crystal & symmetry & case & functional & remark & result & observed \\
\hline
Ca$_4$ZnCdAs$_4$ & Cm & - & r²SCAN+D3(BJ) & - & directionally averaged hole effective mass (harmonic mean) 0.310 m_0 & - \\
Pt2Al3 & P-3m1 & - & DFT-r2SCAN & without LO-TO splitting & maximum zone-center phonon frequency (no LO-TO splitting) 361 cm⁻¹ & - \\
CdI2-type hafnium disulphide & - & - & B3PW91 & - & computed band gap 2.36 eV & band gap 2.0 eV (indirect) \\
Cs$_3$RbCu$_2$P$_2$ & Pm & biaxial ε$_∥$ = -1.2%, (100) plane & DFT-PBEsol & - & total energy per atom referenced to zero strain 0.476 meV atom⁻¹; average in-plane stress (tensile positive) -0.189 GPa & - \\
WAl3 & Pm-3m & - & DFT-PBEsol & - & density of electronic states g(E) within roughly 0.2 eV on either side of the Fermi level 0.763 states/eV per atom; avg. Fermi velocity v$_F$ 4.137 10⁵ m/s & - \\
Bi2CrAlO6 & R3 & - & DFT-PBEsol & - & polycrystalline shear modulus in the Voigt-Reuss-Hill approximation 75.05 GPa; Hill-averaged Young's modulus 191.6 GPa; single-crystal elastic constant C11 281.0 GPa; single-crystal elastic constant C12 137.2 GPa; single-crystal elastic constant C13 77.24 GPa; single-crystal elastic constant C33 188.2 GPa & - \\
Al$_4$P$_3$N & P$\bar{4}$3m & - & LAK & - & directionally averaged hole effective mass (harmonic mean) 0.447 m_0; formation energy referenced to the F$\bar{4}$3m phases of AlP and AlN 207.2 meV atom⁻¹ & - \\
Na$_2$TaSBr$_5$ & I4mm & - & DFT-PBEsol & doubtful & conduction-band effective mass 0.88 m_0 & - \\
AuAg$_3$ & I4/mmm & biaxial ε$_∥$ = -1%, (001) plane & MACE-MPA-0 (machine-learned potential) & - & total energy per atom referenced to zero strain 0.860 meV atom⁻¹; average in-plane stress (tensile positive) -0.797 GPa & - \\
SnAu$_2$InSb$_2$ & P$\bar{4}$m2 & - & PET-OMat-S (machine-learned potential) & doubtful: the cell is unstable against strain in DFT & polycrystalline shear modulus in the Voigt-Reuss-Hill approximation 8.22 GPa; Hill-averaged Young's modulus 23.67 GPa; single-crystal elastic constant C11 78.21 GPa; single-crystal elastic constant C12 65.81 GPa; single-crystal elastic constant C13 55.11 GPa; single-crystal elastic constant C33 86.84 GPa & - \\
Nb$_4$TaC$_2$N$_3$ & P$\bar{6}$m2 & - & MACE-MPA-0 (machine-learned potential) & - & ΔE$_f$ -0.69 eV per atom & - \\
PdNi$_2$Ga & P4/mmm & biaxial ε$_∥$ = +0.8%, (110) plane & DFT-r2SCAN & - & a-axis length 3.653 Å; c lattice constant 3.740 Å; density 9.768 g/cc; mean distance to the closest neighbouring atom 2.565 Å; shortest bond length from Ga to its first coordination sphere 2.565 Å; maximum first-shell Ga–neighbour separation r$_{max}$ 2.614 Å & - \\
Ba3Lu2O7 & I4/mmm & at 12 GPa & r²SCAN+SOC & - & computed band gap 0.00 eV & - \\
Ru$_4$Al$_3$Ge & Im$\bar{3}$m & - & DFT-r2SCAN & - & polycrystalline longitudinal sound velocity 6.700 km s⁻¹; polycrystalline shear wave velocity 3.708 km s⁻¹; Θ$_D$ (elastic) 519.7 K & - \\
Ga$_2$S$_2$Se & Cc & - & PET-OMat-S (machine-learned potential) & - & min. optical phonon freq. at Γ (imag. as negative) 56.39 cm⁻¹ & - \\
Ca$_2$InSbO$_6$ & C2/m & - & DFT-r2SCAN & without LO-TO splitting & maximum zone-center phonon frequency (no LO-TO splitting) 747 cm⁻¹ & - \\